First-principles data

crystal; case; theory; remark; E_rel of the initial state (ref. charge-neutral passivated site alone and free H2O) [eV]; ΔE_TS relative to a lone neutral passivated DB and H2O gas [eV]
three-coordinated Si defect (2 × Si, 1 × O neighbors) near the interface of Si(001) with a SiO2/HfO2 stack, SiO2 next to the Si; 0.6 Å into the Si from interface 1, the upper (001) face of Si against SiO2, total charge 0, reaction: Si-H + H2O → Si-OH + H2; RPBE; "one path at one site in one model; not checked against measurements"; -0.98; 2.12